{"formula": "polar Pca2₁ phase of Hf0.25Zr0.75O2 with 6.25 cat.% La and compensating vacancies on 1.56% of O sites", "case": "stress-free, Zr23Hf7La2O63 SQS supercell, one configuration", "xc": "DFT-LDA", "remark": "not checked against measurements", "tr(ε_∞)/3": 5.38}
{"formula": "yttrium and fluorine co-doped monoclinic Hf0.5Zr0.5O2 (P21/c) with cation-site and anion-site dopant fractions of 3.12% and 1.56% respectively", "case": "stress-free, Zr16Hf15YO63F SQS supercell, one configuration", "xc": "r2SCAN+rVV10", "remark": "not checked against measurements", "tr(ε_∞)/3": 4.69}
{"formula": "monoclinic ZrO2 (P21/c) alloyed with Ca and Mo at 6.25% and 6.25% of the metal sites, respectively", "case": "stress-free, Zr28Ca2Mo2O64 SQS supercell, one configuration", "xc": "DFT-LDA", "remark": "not checked against measurements", "tr(ε_∞)/3": 5.53}
{"formula": "Sc- and W-codoped o-Hf0.5Zr0.5O2 (Pca2₁), Sc at 12.5% and W at 6.25% of the cation sublattice", "case": "stress-free, Hf13Zr13Sc4W2O64 SQS supercell, one configuration", "xc": "HSE06 hybrid DFT", "remark": "not checked against measurements", "tr(ε_∞)/3": 4.60}
{"formula": "Al+V co-substituted ZrO2 with the tetragonal P42/nmc structure (cation-site fractions: 3.12% Al, 3.12% V)", "case": "stress-free, Zr30AlVO64 SQS supercell, one configuration", "xc": "DFT (PBEsol)", "remark": "not checked against measurements", "tr(ε_∞)/3": 5.59}
{"formula": "Al- and Cl-doped o-ZrO2 (Pca2₁), Al on 6.25% of cation sites and Cl on 3.12% of anion sites", "case": "stress-free, Zr30Al2O62Cl2 SQS supercell, one configuration", "xc": "r2SCAN+rVV10", "remark": "not checked against measurements", "tr(ε_∞)/3": 4.95}
{"formula": "P21/c-phase ZrO2 with 3.12% of cation sites Y, 3.12% of cation sites Gd and 1.56% of O sites vacant to compensate charge", "case": "stress-free, Zr30YGdO63 SQS supercell, one configuration", "xc": "HSE06 hybrid DFT", "remark": "not checked against measurements", "tr(ε_∞)/3": 4.43}
{"formula": "Ba+Nb co-substituted Hf0.5Zr0.5O2 with the tetragonal P42/nmc structure (cation-site fractions: 6.25% Ba, 12.5% Nb)", "case": "stress-free, Hf13Zr13Nb4Ba2O64 SQS supercell, one configuration", "xc": "r2SCAN+rVV10", "remark": "not checked against measurements; the tetragonal cell is distorted, and is tetragonal only on average; the cell is held, and may deform if free", "tr(ε_∞)/3": 4.95}